Compound	Symmetry	Case	Functional	Remark	Result
TiO2 in the rutile structure with Hf occupying 1 of the Ti sites in 8 formula units	-	(101) epi layer, fully strained to IrO2, sp. gr. P-1	PBEsol	not checked against measurements; for one orientation of the dopants	ω_min of the optical phonons at Γ (24-atom cell, nonanalytic term excluded) 45 cm^-1; max. optical phonon freq. at Γ (24-atom cell, no NAC) 833 cm^-1
CuAu-I ordered In0.5Ga0.5As	P-4m2, no. 115	O_As, In and Ga in alternate (001) planes (the real alloy is mostly random), charge +1, atom: In with 1 O at 2.22 Å and 3 As at 2.62 to 2.68 Å, 2.2 Å from the defect	r2SCAN ΔSCF	such values missed their lab check, which had only other elements; one k-point can split like atoms by about 0.3 eV	change in indium 3d binding energy from its perfect-crystal value 0.53 eV; initial-state contribution to the In 3d core-level shift relative to the perfect crystal 0.39 eV; screening contribution to the In 3d binding-energy shift with respect to the pristine crystal 0.14 eV
L21 Ni2CuSn	-	geometry optimized at the r²SCAN level	r2SCAN+SOC	the lattice has imaginary phonons at 295 K in one or more functionals	ρλ at constant λ 7.12 ×10⁻¹⁶ Ω m²
gaseous SnCl3(OCH2CF3)⁺	-	doublet, cation of: trichloro(2,2,2-trifluoroethoxo)tin	ωB97X-D3(BJ)	-	zero-point energy correction 1.341 eV
bare Ru(0001) slab	-	bis(cyclopentadienyl)cobalt adsorbed, surface cell area 1.01 nm²	r2SCAN+rVV10	-	molecular ΔE_ads (negative for binding) -1.92 eV
In-Ga-Zn oxide (amorphous, 2:1:1 metal atomic ratio)	-	O atom (bonded to 1 Ga and 2 Zn; to 1 In, 1 Ga and 2 Zn without the defect; 2.64 Å from the defect) at interstitial H (charge -1; as a hydroxyl; nearest metals In at 2.5 Å, Zn at 2.6 Å, Ga at 2.6 Å, In at 2.6 Å and In at 3.0 Å)	r2SCAN	not checked against measurements; a learned potential made the glass; it may ionize in a larger cell; metals trap two of the electrons, and in HSE06 such forms are almost never as stable as charge +1; includes a lasting rearrangement of the glass; without the cell's charged background, about 0.2 eV higher per unit of positive charge; with the core hole its sign may differ	initial-state O 1s core-level binding energy shift relative to the O average in the defect-free film -0.86 eV; initial-state oxygen 1s core-electron binding energy minus that of the same atom without the defect -0.82 eV
initially clean Rh(111) after adsorption of 16.1 H atoms per nm²	-	0.75 nm² supercell	r2SCAN+rVV10	from a provisional projection; r2SCAN+rVV10's magnetism here may be an artefact	mean ICOHP of the intact Rh–Rh back bonds before modification, for surface Rh bonded to 3 H of the added atoms -1.27 eV; average back-bond ICOHP to Rh after surface modification (unbroken bonds, surface Rh with 3 added H) -1.08 eV
β-Ga2O3 (C2/m) with 5.56% S occupancy of the O sublattice (N_S = 3.2×10²¹ cm⁻³)	-	periodic array of neutral dopants, site beside 3 Ga (1 of them tetrahedral), at the undoped r2SCAN lattice, no spin-orbit coupling	LAK on r2SCAN geometries	not checked against measurements	impurity potential seen by electrons 1.74 eV from EC at a crystal momentum transfer of 0.87 Å⁻¹ (rms matrix element × V_cell) 17 eV Å³
surface reaction CCHCHCCCHO(ads) + O(ads) → CCHCHCCCO(ads) + OH(ads) on Ir(211)	-	-	rev-vdW-DF2	not checked against measurements	reaction energy at infinite separation of the adsorbed species 0.15 eV
free-standing Hf0.5Zr0.5O2 slab (parent phase: monoclinic P21/c, orientation: (110), cation layers: 8)	-	strained -3% along both in-plane axes, Hf and Zr on alternating atomic planes, nothing adsorbed	r2SCAN+rVV10	not checked against measurements	mean cation q_Bader (cation layer 1 from the higher-E_vac face) 2.58 e; mean cation q_Bader (cation layer 2 from the higher-E_vac face) 2.63 e; mean cation q_Bader (cation layer 3 from the higher-E_vac face) 2.65 e; mean cation q_Bader (cation layer 4 from the higher-E_vac face) 2.65 e; mean cation q_Bader (cation layer 5 from the higher-E_vac face) 2.65 e; mean cation q_Bader (cation layer 6 from the higher-E_vac face) 2.65 e
slab model of the tetragonal HfO2 (110) surface (P42/nmc, free-standing, 6 cation layers)	-	indexed with a = 3.6 Å, b = 3.6 Å, c = 5.2 Å, coverage of 2 HF per 26 Å² on each surface	HSE06 on r2SCAN+rVV10 geometries	not checked against measurements; it may have no barrier to the lower form; the bare film was held to its symmetry; only metastable	reaction energy per HF taken up by the bare film (negative if exothermic) -2.290 eV
gas-phase reaction Zn(acnac)2 → Zn(acnac) + acnac	-	acnac: 4-methylamino-3-penten-2-onato	CCSD(T)//PBE0-D3(BJ)	not checked against measurements	reaction enthalpy for bond cleavage at 298 K 426.2 kJ mol⁻¹
a-Si2N2O with NH2, OH and NH surface densities of 1.7, 3.4 and 3.4 nm⁻²	-	reaction N-H* + MoOCl4 → N-MoOCl3* + HCl, 1.18 nm² supercell, gas pressure 10 Pa	transition-state theory on r2SCAN+rVV10	this method missed its lab check on sticking probabilities; a lower path may exist; its edge-sharing tetrahedra may be unusually reactive; one patch of a glass that a learned potential made; other bonds change too; the slab has a lower form; with estimated vibrations	log10 of the frequency factor for reaction of the adsorbed molecule in s⁻¹ at 250 °C 11.6; log10(k/s⁻¹) from the adsorbed state at 250 °C 3.2
the reaction Al(CH3)3* → Al(CH3)2* + CH3* on Al/Sc-terminated Al3Sc(111) precovered with 16.4 Al per nm²	-	1.16 nm² cell	harmonic transition-state theory on optB88-vdW//rev-vdW-DF2	the same calculation in rev-vdW-DF2 missed its lab check on clean surfaces' barriers; the surface itself rearranges; an adsorbed state may be short-lived; only an estimate, as no saddle converged	base-10 logarithm of the forward reaction rate constant in s⁻¹ at 200 °C 13.0; base-10 logarithm of the forward reaction rate constant in s⁻¹ at 300 °C 13.0; base-10 logarithm of the forward reaction rate constant in s⁻¹ at 400 °C 13.0
an isolated pair of neutral Si and Cr atoms	-	lowest electronic state found, classical scattering by the repulsive part of the potential, by centre-of-mass energy	scalar-relativistic LDA	not checked against measurements	diffusion cross section at 100 eV 2.98 Å²; diffusion cross section at 300 eV 1.78 Å²; diffusion cross section at 1000 eV 0.819 Å²; diffusion cross section at 3000 eV 0.370 Å²
wurtzite Ga0.75Sc0.25N with B on 2.08% of the cation sites	-	stress-free, one quasi-random Ga35Sc12BN48 cell, single domain	r2SCAN+rVV10	not checked against measurements	e33 1.53 C/m2; e31 -0.53 C/m2; e15 -0.25 C/m2; e31,f -1.23 C/m2
Ir3 adsorbed on CH3-terminated α-cristobalite SiO2(101) (4.9 Si-CH3/nm²)	-	most stable structure located, not reacted with the substrate	r2SCAN+rVV10	this method missed its lab check; rests on an intact structure that is metastable against reacting with the surface	island binding energy per atom with respect to well-separated adatoms (> 0 if bound) 2.72 eV; adatom detachment energy (one atom, final state an isolated adatom) 4.17 eV; E/atom above the bulk metal 4.22 eV; per-atom atomization energy of the supported cluster, to free atoms and the bare surface 3.35 eV
Be-doped, O-deficient tetragonal HfO2 (P42/nmc) with Be on 9.38% of cation sites and compensating vacancies on 4.69% of O sites	-	fully relaxed, single Hf29Be3O61 SQS	HSE06 on r2SCAN+rVV10 geometries	the same calculation in r2SCAN+rVV10 missed its lab check; the polar phase is strongly distorted; a more distorted form of the stress-free polar phase is lower; the tetragonal cell is distorted, and is tetragonal only on average	ΔE vs. Pca2_1 -88.2 meV per formula unit
nitrogen-containing SiO2 on the (110) surface of silicon	-	Si atom (bonded to 4 O at 1.60 to 1.63 Å; 2.4 Å into the amorphous SiO2 from the interface) in a stack	PBEsol ΔSCF on HSE06 geometries	atoms' shifts narrowly missed their lab check; one small model of the interface; the frozen core made Si's shifts 12% too large in test molecules; includes this model's interface dipole	Si 2p CLS vs. mean BE inside the Si 3.21 eV; initial-state Si 2p core-level shift with respect to the average line position in the Si interior 1.24 eV; final-state contribution to the Si 2p core-level shift relative to the mean line inside the silicon 1.97 eV
Si(100)-(2×1), with one NH2 and one H on each dimer, and every NH2 on the same side of the row	-	band of the rock of NH2 bonded to Si (4 modes per cell) at the reacting site before the step N-H* + MoO2Cl2 → N-MoO2Cl* + HCl, 1.2 nm² cell	PBEsol	not checked against measurements	IR intensity per cell with the field normal to the surface 0.4 km/mol
Cu(111) (clean surface)	-	Zn atom (in ClZn; bonded to Cl, and to 3 Cu of the surface) of reacted ZnCl2 (split into ClZn (on Cu) and Cl (on Cu)), surface coverage 1.14 nm⁻²	r2SCAN ΔSCF on r2SCAN+rVV10 geometries	not checked against measurements; other products may be lower	shift in Zn 2p3/2 core ionisation energy (binding energy plus adsorbate-free surface work function) relative to zinc attached to 2 Cl in ZnCl2 gas -4.49 eV; initial-state Zn 2p3/2 binding energy shift (vs. Zn bound to 2 Cl in gaseous ZnCl2, work function of the adsorbate-free surface added) -1.13 eV; core-hole screening part of ΔEB(Zn 2p3/2) relative to Zn coordinated by 2 Cl in ZnCl2(g), with the adsorbate-free work function Φ added -3.36 eV
cubic gallium arsenide (GaAs)	F-43m, no. 216	Zn on Ga's site at the As core of the 30° Shockley partial, Burgers vector 1/6⟨112⟩, line along ⟨110⟩, glide plane (111), core structure: glide set, with its core atoms paired along the line, one defect per 16.0 Å of line	HSE06 on r2SCAN geometries	the same calculation in r2SCAN missed its lab check in Si; includes the potential of a charged line, which depends on the cell	binding energy to the dislocation (positive = attractive) at a Fermi level 0.12 eV above the VBM 0.38 eV; binding energy to the dislocation (positive = attractive) at a Fermi level 0.93 eV above the VBM 0.38 eV
gaseous Mo(CO)2(CNMe)	-	name: dicarbonyl(methyl isocyanide)molybdenum	B2GP-PLYP-D3(BJ)//ωB97X-D3(BJ)	not checked against measurements	EA_v 0.78 eV; adiabatic electron affinity (EA_a) 1.06 eV; negative-ion vertical detachment energy 1.13 eV
interstitial C at the coincidence interface of Al-terminated θ-CuAl2(001) with TiN(001)	-	1 solute per 0.72 nm², 1:4 surface unit cell match, twist angle 0°, TiN strain 0.3% and 0.3%	RPBE	not checked against measurements; an idealized interface, with no sites tried inside the TiN	segregation energy of the most favorable segregation site, with respect to an interstitial site in bulk CuAl2 (negative for binding) 0.11 eV
perovskite-phase BaTiO3	-	(001) film, 0% epitaxial strain, R3m structure, pseudocubic cell with a ≤ b	PBEsol	the same calculation in r2SCAN+rVV10 missed its lab check; the cell is polar, so this may be a frozen ferroelectric's response; r2SCAN+rVV10 missed a lab check of how strain shifts anatase's soft mode	soft phonon frequency for polarization along a 163 cm^-1; soft-mode frequency along the b axis 163 cm^-1; soft phonon frequency for polarization along c 165 cm^-1; soft-mode fraction of the ionic dielectric tensor component ε_ion,aa 0.20; fraction of the b-axis ionic permittivity due to the soft mode 0.20; fraction of the c-axis ionic permittivity due to the soft mode 0.27
amorphous In-Ga-Zn oxide (In:Ga:Zn = 10:1:1)	-	O atom (neighbours Ga at 1.89 Å (which has 5 O), In at 2.16 Å (6 O), In at 2.26 Å (6 O), In at 2.33 Å (6 O)), defect-free, quenched sample 3	HSE06 ΔSCF on r2SCAN geometries	not checked against measurements; a learned potential made the glass	EB(O 1s) − ⟨EB(O 1s, defect-free film)⟩ 0.09 eV
amorphous Ga-Zn oxide (Ga:Zn = 1:5)	-	O atom (bonded to 1 Ga and 3 Zn; 3.85 Å from the defect) at interstitial H (charge -1; as a hydroxyl; nearest metals Zn at 2.5 Å, Zn at 2.5 Å, Zn at 2.6 Å, Zn at 2.6 Å and Zn at 3.1 Å)	LAK on r2SCAN geometries	such values missed their lab check; a learned potential made the glass; metals trap two of the electrons, and in HSE06 such forms are almost never as stable as charge +1; includes a lasting rearrangement of the glass	C_Q(¹⁷O) 3.30 MHz
amorphous In-Ga-Zn oxide (In:Ga:Zn = 2:2:1)	-	12 non-hydroxyl O atoms (those within 4 Å of the defect) at interstitial H (charge -1; as a hydroxyl; nearest metals Zn at 2.5 Å, Ga at 2.5 Å, In at 2.8 Å, Zn at 2.8 Å and In at 3.0 Å)	r2SCAN	not checked against measurements; a learned potential made the glass; metals trap two of the electrons, and in HSE06 such forms are almost never as stable as charge +1; without the cell's charged background, about 0.2 eV higher per unit of positive charge	initial-state ⟨EB(defect) − EB(no defect)⟩ for the O 1s level of the same atoms -0.03 eV
non-crystalline InGaZnO4	-	O atom (bonded to 2 In, 1 Ga and 1 Zn; 2.91 Å from the defect) at an O vacancy (charge 0; the missing O was bonded to 1 In and 3 Zn; nearest metals Zn at 1.7 Å, Zn at 1.9 Å, In at 2.0 Å, Zn at 2.5 Å and Ga at 3.5 Å)	r2SCAN	not checked against measurements; a learned potential made the glass; it may ionize in a larger cell; with the core hole its sign may differ	initial-state O 1s core-level binding energy shift relative to the O average in the defect-free film -0.03 eV; initial-state oxygen 1s core-electron binding energy minus that of the same atom without the defect -0.11 eV
bare Mo(110) slab	-	reaction Mo(PhEt)2 → C16H19Mo* + H* (by C-H scission; Mo(PhEt)2 = bis(ethylbenzene)molybdenum) at a full inhibitor layer of aniline (bound by aniline → C6H6N* + ½ H2; 2.6 per nm²), less one molecule per cell,, surface cell area 1.54 nm²	rev-vdW-DF2//r2SCAN+rVV10	not checked against measurements; a spectator ligand has slipped on or left its metal; a structure isn't fully relaxed	TS energy relative to separated reactants -1.15 eV; ΔETS = ETS(with inhibitor) − ETS(without inhibitor), best site on each surface 1.93 eV; E(adsorbed products) − E(separated reactants) -2.20 eV
In-Ga-Zn oxide (amorphous, 4:2:3 metal atomic ratio)	-	O atom (bonded to 2 In, 1 Ga and 1 Zn; 2.79 Å from the defect) at an O vacancy holding two H (charge +2; as one H on metal and a hydroxyl; the missing O was bonded to 4 In; nearest metals In at 2.1 Å, In at 2.3 Å, In at 2.6 Å, In at 2.6 Å and In at 3.3 Å)	r2SCAN	such values missed their lab check; a learned potential made the glass; the sign means little, as η is near 1	C_Q(¹⁷O) -2.62 MHz; EFG tensor asymmetry 0.91
In-Ga-Zn oxide (amorphous, 5:1:3 metal atomic ratio)	-	Ga atom (bonded to 4 O at 1.81 to 1.91 Å), defect-free, melt-quenched sample 2	HSE06 on r2SCAN geometries	such values missed their lab check; a learned potential made the glass	⁷¹Ga C_Q 20.5 MHz